{"compound": "PdAu3In2", "space_group": "C2/m, monoclinic", "system": "cadmium at the gold position (Cd(Au)) (next to 8 Au, 3 In and 1 Pd), 1/18 substitution", "method": "rev-vdW-DF2", "average DOS within approximately ±0.4 eV of the Fermi level [states/eV per atom]": 0.321}
{"compound": "La3Sn4Bi", "space_group": "I4/mcm, tetragonal", "system": "neutral tin on the bismuth site (Sn(Bi)), calculated in a cell of 32 atoms", "method": "PBEsol", "average DOS within approximately ±0.4 eV of the Fermi level [states/eV per atom]": 0.578}
{"compound": "RbHgBiBr6", "space_group": "P312", "system": "neutral Ar interstitial, 27-atom cell, from the pure elements", "method": "r2SCAN", "remark": "doubtful: it includes the strain energy of another functional's geometry", "defect formation energy [eV]": 0.38}
{"compound": "Mo2RhAl", "space_group": "P4/mmm, tetragonal", "method": "PBEsol", "atomic volume [Å³ per atom]": 14.6}
{"compound": "NaTaN2", "space_group": "I-42d, tetragonal", "system": "silicon at the nitrogen position (Si(N)), 1/16 substitution", "method": "HSE06", "calculated HOMO-LUMO gap [eV]": 1.184, "total magnetization of the cell [Bohr magnetons]": 1, "maximum local spin moment [Bohr magnetons]": 0.316}
{"compound": "BaSr2Zn", "space_group": "C2/m, monoclinic", "method": "r2SCAN", "unit-cell edge length a [Å]": 8.160, "unit-cell edge length b [Å]": 8.164, "cell length c [Å]": 11.38}
{"compound": "YbPt3", "space_group": "Pm-3m", "method": "MS1", "average DOS within approximately ±0.4 eV of the Fermi level [states/eV per atom]": 0.731}
{"compound": "Rb2Li2Zn2TeS3", "space_group": "C2, monoclinic", "method": "HSE06", "remark": "doubtful", "hole effective mass (harmonic mean over directions) [m_e]": 0.787}
{"compound": "NiNbO4", "space_group": "C2/m, monoclinic", "method": "SevenNet-0 (machine-learned potential)", "remark": "doubtful: it relaxed to a cell whose proportions differ from the given one's by over 8%", "atomic volume [Å³ per atom]": 12.8}
{"compound": "VSe5", "space_group": "Cmcm", "system": "sheet, 1 layer", "method": "rVV10", "cleaving energy [J m⁻²]": 0.34}
{"compound": "TaGa2Al", "space_group": "I4/mmm", "system": "(100) surface, 11.4 Å film", "method": "PBEsol", "vacuum work function [eV]": 4.33}
{"compound": "WCo4", "space_group": "I4/m, tetragonal", "method": "PBEsol", "magnetization M [μ_B/atom]": 0.66}
{"compound": "Mo2P3As (010) surface", "space_group": "Cm, monoclinic", "system": "4.7 Å thick film", "method": "r2SCAN", "average DOS within approximately ±0.2 eV of the Fermi level [states/eV per atom]": 0.601}
{"compound": "Zr2VS4Te2", "space_group": "Cm, monoclinic", "system": "neutral interstitial hydrogen (H(i)), calculated in a cell of 27 atoms", "method": "r2SCAN", "average DOS within approximately ±0.4 eV of the Fermi level [states/eV per atom]": 0.269, "electron spin polarization in an energy window around EF [%]": 57.51, "total magnetization of the cell [Bohr magnetons]": 4.929, "maximum local spin moment [Bohr magnetons]": 1.713}
{"compound": "Co3PdNi2 (11-20) surface", "space_group": "P-6m2, hexagonal", "system": "5.1 Å thick film", "method": "vdW-DF2", "magnetization M [μ_B/atom]": 1.18}
{"compound": "Zr2ZnN", "space_group": "Cmcm, orthorhombic", "method": "r2SCAN+SOC", "remark": "doubtful: it includes the strain energy of another functional's geometry", "heat of formation [eV/atom]": -1.16}
{"compound": "TaNb15", "space_group": "Cmmm, orthorhombic", "system": "neutral niobium vacancy (V(Nb)) (site 4 of 7), calculated in a cell of 32 atoms", "method": "vdW-DF3-opt2", "average DOS within approximately ±0.4 eV of the Fermi level [states/eV per atom]": 1.372}
{"compound": "Sn2Ge3C (11-20) surface", "space_group": "P3m1, trigonal", "system": "7.9 Å thick film", "method": "MGGAC", "calculated minimum direct band gap [eV]": 0.293}
{"compound": "HfZr7N4", "space_group": "P3m1, trigonal", "method": "PET-OMAD-S (machine-learned potential)", "Hill shear modulus [GPa]": 75.24, "VRH Young's modulus [GPa]": 192.5, "frequency of the highest optical mode at Γ in the computed cell [cm^-1]": 521.3, "Hf2N–Zr2N mixing energy (P-3m1 endmembers as reference) [meV atom⁻¹]": -1.372, "Voigt-Reuss-Hill Poisson ratio ν_VRH": 0.280, "speed of sound (longitudinal, polycrystalline) [km/s]": 5.675}
{"compound": "BaAuAl2Ge", "space_group": "I4mm, tetragonal", "method": "OFR2", "calculated Eg [eV]": 0.00}
{"compound": "Zn2In2O5 (11-20) surface", "space_group": "R3m, rhombohedral", "system": "6.9 Å thick film", "method": "N12", "ionisation energy [eV]": 5.66}
{"compound": "WRhNi6 (100) surface", "space_group": "I4/mmm, tetragonal", "system": "9.1 Å thick film", "method": "LDA", "remark": "doubtful", "vacuum work function [eV]": 4.93}
{"compound": "MnFeSi2", "space_group": "Fm-3m, cubic", "system": "copper at the manganese position (Cu(Mn)), 1/8 substitution", "method": "r2SCAN+rVV10", "average DOS within approximately ±0.4 eV of the Fermi level [states/eV per atom]": 0.549}
{"compound": "Cs3H2F", "space_group": "I4/mmm", "method": "PBEsol", "stiffness matrix element C13 [GPa]": 4.68, "stiffness matrix element C33 [GPa]": 33.01, "stiffness matrix element C44 [GPa]": 6.17, "Voigt-Reuss-Hill Poisson ratio ν_VRH": 0.244, "speed of sound (longitudinal, polycrystalline) [km/s]": 2.502, "transverse wave speed cT in a polycrystalline solid [km/s]": 1.456}